First-principles data

crystalline Si$_3$Ge (P-4m2) with 1.9×10²⁰ cm⁻³ of In impurities at 0.521% Si-site occupancy, ordered alloy, charge-neutral dopants repeated periodically, Si_2Ge_2-coordinated site, cell at the pristine-host r2SCAN lattice, site symmetry mm2 (C2v), spin-orbit omitted / LAK on r2SCAN geometries (remark: not checked against measurements; another form is close in energy, and other methods may prefer it) / ratio of free-hole concentration to dopant concentration 1
Al vacancy near the interface of Si$_3$N$_4$ on the polar faces of Al$_{0.25}$Ga$_{0.75}$N, d = 5.8 Å from interface 1 on the Al$_{0.25}$Ga$_{0.75}$N side, metal-polar Al$_{0.25}$Ga$_{0.75}$N (0001) contacting Si$_3$N$_4$, 4×N coordination / HSE06 (remark: one site in one model; the defect moves or rebonds away from this site; this method missed its lab check) / (+4/+3) charge transition level above the VBM of Al$_{0.25}$Ga$_{0.75}$N 0.10 eV / E$_C$ − E$_t$ (+4/+3, Al$_{0.25}$Ga$_{0.75}$N) 3.62 eV / trap energy E$_T$ − E$_V$ for the +4/+3 transition, with respect to the a-Si$_3$N$_4$ valence band -0.73 eV / conduction band minimum of amorphous Si$_3$N$_4$ minus the (+4/+3) charge transition level 5.17 eV / (+3/0) charge transition level above the VBM of Al$_{0.25}$Ga$_{0.75}$N 1.09 eV / E$_C$ − E$_t$ (+3/0, Al$_{0.25}$Ga$_{0.75}$N) 2.64 eV